Crystal; System; Method; Remark; Result
the gas-phase reaction Hf(CH3O)3Cp + SiH(NH2)3 → HfH(CH3O)3 + Si(NH2)3(cyclo[CHCHCHCHCH]); "second reactant: a molecular model of a hydride on nitride; surface modeled: silicon nitride"; PW6B95-D3(BJ)//ωB97X-D3(BJ); "not checked against measurements; the saddle lies below the separated products; another of the model's groups binds in the highest saddle, which may lie too low"; ΔH‡ (298 K, singlet path, vs. separated reactants) 93.4 kJ mol⁻¹
gas-phase reaction SiMe3(NEt2) → SiHMe3 + EtN=CHMe; -; ωB97M(2)//PBE0-D3(BJ); not checked against measurements; single-step enthalpy barrier at 298 K 336.4 kJ mol⁻¹